Simulation summary

Formula  Space group  System  Functional  Remark  Calculated band gap [eV]  expt.
CaCu2ZrS4  I222  at 3 GPa  HSE06  -  0.7  -
COSe  R3m, No. 160  (101̄0) plane strained biaxially by +3%  GLLB-SC  -  6.5  -
selenium disulphide (SeS₂)  R3̄m, No. 166  -  HSE06+D3(BJ)  -  1.1  -
half-Heusler PbPtZr  -  -  DD-RSH-CAM  -  0.9  -
Y3PtCd2  P-3m1  -  HSE06  -  0.0  -
Sb₅Ga₂P₆As  R3m, No. 160  -  HSE06  -  0.0  -
TiIrRhIn  I-4m2  -  optB86b-vdW  -  0.0  -
CaCoRh₄P₂ (calcium cobalt rhodium phosphide)  Immm, No. 71  with the lattice vectors of SrCoRh₄P₂  HSE06  -  0.0  -
B₄P₃As  P3m1, No. 156  +1.2% [112̄0]/[11̄00] shear strain  GW (G0W0 from r²SCAN)  -  1.5  -
V2RhPd  P4/mmm  -  AM05  -  0.0  -
KInBiH (potassium indium bismuth hydride)  P3m1, No. 156  -  HSE06  -  0.6  -
Cu3N  Pm-3m  +1.6% biaxial strain in the (110) plane, other dimensions held  LDA  doubtful: the gap is so narrow that the bands may be crossed or inverted  0.1  unstrained Cu3N (Pm-3m): band gap 1.75 eV
Rh-Ru compound Rh₄Ru  R3̄m, No. 166  with the lattice vectors of Rh₄Ni  HSE06  -  0.0  -
W₂AgTe₄ (tungsten silver telluride)  P3m1, No. 156  with the lattice vectors of Nb₂AgTe₄  HSE06  -  0.0  -
TiTa₂SiC₄  P3m1, No. 156  -  HSE06  -  0.0  -
LuBaTe₂H  P4/mmm, No. 123  with the lattice vectors of BaLuTe₂F  DD-PBE0  -  1.6  -
W2TiMoSe8  Pmm2  -  HSE06  -  0.0  -
Zn2OCl2  Fddd  +1.5% uniaxial strain along [001]  HSE06  -  3.9  -
Ba₃MoN₃ (barium molybdenum nitride)  Cmcm, No. 63  -  LDA  -  0.0  -
2H-tungsten(IV) selenide  -  +3.38% [11̄00]/[112̄0] shear strain  mTASK  -  1.5  unstrained WSe2 (P63/mmc): band gap 1.2 eV (indirect)
Ti-Co-Au compound Ti₃Co₂Au₃  P6̄2m, No. 189  external pressure of 8 GPa  HSE06  -  0.0  -
Cr₄BC  I422, No. 97  -  PBEsol+DMFT  -  0.0  -
Mg-Pt-Pd compound Mg₂Pt₉Pd  P4/mmm, No. 123  -  HSE06  -  0.0  -
perovskite potassium trifluoronickelate  -  (001) plane strained biaxially by +1.5%  HSE06  -  6.2  unstrained KNiF3 (cubic perovskite, Pm-3m): band gap 6.2 eV (approximate value)